Calculated properties

## nickel (No. 225), gold impurity atom on the (111) facet, Au_ad bound to the close-packed B-step with a triangular microfacet, one adatom per 7.3 Å step length, non-reconstructed (332) vicinal slab, 11.3 Å terraces
r2SCAN+rVV10 on rescaled PBEsol geometries results
magnetic moment on the Au atom: 0.0 Bohr magnetons